DFT results

Task: estimate the DFT (PBEsol) result for the Pb impurity on the (111) surface of cubic copper (Fm-3m) (Pb_ad bound to the close-packed B-step with a triangular microfacet, one adatom per 7.6 Å step length, non-reconstructed (332) vicinal slab, 11.7 Å terraces) (remark: converged only to about 0.04 eV).
Answer: ΔΦ relative to the clean surface -0.16 eV

Q: What does DFT (PBEsol) give for the Sb impurity on the (110) surface of cubic molybdenum (Im-3m) (unreconstructed vicinal (5 4 -1) surface, steps along [1-11], terrace width 11.5 Å, one Sb per 8.1 Å of step length, Sb adatom at a terrace site) (remark: converged only to about 0.04 eV)?
A: The ΔΦ relative to the clean surface is 0.01 eV.